{"formula": "baddeleyite-type hafnium oxide", "case": "pair made of a Nb-on-Hf substitution and an O vacancy, charge +2, spin 1/2, on the O site with 3 Hf at a mean 2.08 Å, about C1 symmetry, nucleus: O with 1 Nb at 2.07 Å and 3 Hf at 2.17 to 2.36 Å, 2.07 Å from the atom with the most spin", "xc": "DD-PBE0 on HSE06 geometries", "¹⁷O isotropic hyperfine coupling constant [MHz]": -3.97, "axial component of the ¹⁷O hyperfine tensor, (A∥ − A_iso)/2 [MHz]": -6.49, "¹⁷O quadrupolar coupling constant CQ [MHz]": -1.55, "∫(ρ↑ − ρ↓) dV over the atom's Voronoi cell [electrons]": 0.069}